Crystal & Functional & Remark & Thermochemical threshold energy at 0 K [eV] \\
\hline
gas-phase dissociative ionization e⁻ + In(vinyl)3 → In(vinyl)2⁺ + C2H3 + 2 e⁻ & B2GP-PLYP-D3(BJ)//ωB97X-D3(BJ) & not checked against measurements & 8.99 \\
dissociation of an isolated TiOCl2 molecule into TiOCl and Cl⁻ upon capture of a free electron & CCSD(T)//ωB97X-D3(BJ) & not checked against measurements; some of this molecule's thresholds have a large triples correction & 1.25 \\
the gas-phase ion-pair formation e⁻ + FeCl2(CO)3 → FeCl2(CO)2⁻ + CO⁺ + e⁻ & B2GP-PLYP-D3(BJ)//ωB97X-D3(BJ) & not checked against measurements; a ground state's spin is unsure; spin-contaminated & 11.60 \\
formation of the SiHClI⁺/Cl⁻ ion pair in electron collisions with free SiHCl2I molecules & CCSD(T)//ωB97X-D3(BJ) & not checked against measurements & 8.59 \\
Rh(PF3)2⁺ + PF3 + 2e⁻ channel in electron ionization of gas-phase Rh(PF3)3 & ωB97M-V//ωB97X-D3(BJ) & not checked against measurements & 8.78 \\
gas-phase dissociative ionization e⁻ + ZnMe(OMe) → ZnMe⁺ + OCH3 + 2 e⁻ & ωB97M-V//ωB97X-D3(BJ) & not checked against measurements & 10.92 \\
gas-phase dissociative ionization e⁻ + InMe(SiMe3) → In(SiMe3) + CH3⁺ + 2 e⁻ & B2GP-PLYP-D3(BJ)//ωB97X-D3(BJ) & not checked against measurements & 11.12 \\
I-loss channel forming SiHCl2⁻ in DEA to gaseous SiHCl2I & PBE0-D3(BJ)//ωB97X-D3(BJ) & not checked against measurements & 0.89 \\